DFT results

Task: estimate the PBEsol+SOC result for tetragonal Co5Al4Pb [P4/mmm, tetragonal].
Answer: electronic DOS in a window of about ±0.2 eV centered on the Fermi energy 0.571 states/eV per atom

Q: What does OFR2 give for rhombohedral Ba2ZnCuAl6 [R-3m, rhombohedral]?
A: The electronic DOS in a window of about ±0.2 eV centered on the Fermi energy is 0.512 states/eV per atom.

Task: estimate the mBEEF result for hexagonal LaZn3 [P63/mmc, hexagonal] (fixed LaAl3 cell).
Answer: electronic DOS in a window of about ±0.2 eV centered on the Fermi energy 0.824 states/eV per atom

Q: What does HSE06 give for Cr8N [Fm-3m]?
A: The electronic DOS in a window of about ±0.2 eV centered on the Fermi energy is 0.866 states/eV per atom.

Task: estimate the r2SCAN result for Sc3Ru2Ni [P4/mmm].
Answer: electronic DOS in a window of about ±0.2 eV centered on the Fermi energy 0.376 states/eV per atom, free-carrier plasma energy averaged over all directions 4.612 eV, bare in-plane plasma frequency ω_p,ab 4.437 eV, c-axis Drude plasma frequency 4.944 eV, orientationally averaged ρλ figure of merit 15.66 10⁻¹⁶ Ω m² and product of resistivity and electron mean free path in the ab plane 16.39 10⁻¹⁶ Ω m²

Task: estimate the LDA result for HfNb2Te6 [P-31m].
Answer: electronic DOS in a window of about ±0.2 eV centered on the Fermi energy 0.598 states/eV per atom

Q: What does rSCAN give for tetragonal Nb2MoZn [P4/mmm, tetragonal] (-2.25% [110] uniaxial strain)?
A: The electronic DOS in a window of about ±0.2 eV centered on the Fermi energy is 0.446 states/eV per atom.

Task: estimate the LDA result for tetragonal WPd2In [P4/mmm, tetragonal].
Answer: electronic DOS in a window of about ±0.2 eV centered on the Fermi energy 0.608 states/eV per atom

Task: estimate the r2SCAN result for orthorhombic copper germanium sulfide [Imm2, orthorhombic] (fixed Cu2GeSe3 cell).
Answer: electronic DOS in a window of about ±0.2 eV centered on the Fermi energy 0.158 states/eV per atom

Task: estimate the PBEsol result for rhombohedral Hf2GaC [R-3m, rhombohedral] (+0.75% [11-20] uniaxial strain).
Answer: electronic DOS in a window of about ±0.2 eV centered on the Fermi energy 0.281 states/eV per atom, mean Fermi speed 6.292 10⁵ m/s, E_strained − E_unstrained 0.691 meV/atom and stress along the uniaxial loading direction (positive for tension) 1.895 GPa

Task: estimate the LDA+SOC result for trigonal BaLa2Se3 [P-3m1, trigonal] (shear strain of +3.6% between the [11-20] and [0001] directions).
Answer: electronic DOS in a window of about ±0.2 eV centered on the Fermi energy 0.493 states/eV per atom

Q: What does vdW-DF2 give for tetragonal BaPt3P [P4mm, tetragonal] (remark: doubtful: it relaxed to a cell whose proportions differ from the given one's by over 8%)?
A: The electronic DOS in a window of about ±0.2 eV centered on the Fermi energy is 0.578 states/eV per atom.

Q: What does SCAN+rVV10 give for Sr2SnPbSi [Pm] (+2.4% biaxial strain in the (010) plane)?
A: The electronic DOS in a window of about ±0.2 eV centered on the Fermi energy is 0.469 states/eV per atom.

Q: What does HISS give for orthorhombic TiRh2 [Cmmm, orthorhombic]?
A: The electronic DOS in a window of about ±0.2 eV centered on the Fermi energy is 0.414 states/eV per atom.

Q: What does r2SCAN give for orthorhombic TiTa2C3 [Immm, orthorhombic]?
A: The electronic DOS in a window of about ±0.2 eV centered on the Fermi energy is 0.290 states/eV per atom.

Q: What does PBEsol give for trigonal TiNi2Al3 [P-3m1, trigonal] (fixed CoNi2Al3 cell)?
A: The electronic DOS in a window of about ±0.2 eV centered on the Fermi energy is 0.500 states/eV per atom, the free-carrier plasma energy averaged over all directions is 4.551 eV, the bare in-plane plasma frequency ω_p,ab is 4.145 eV, the c-axis Drude plasma frequency is 5.271 eV, the orientationally averaged ρλ figure of merit is 10.43 10⁻¹⁶ Ω m² and the product of resistivity and electron mean free path in the ab plane is 12.15 10⁻¹⁶ Ω m².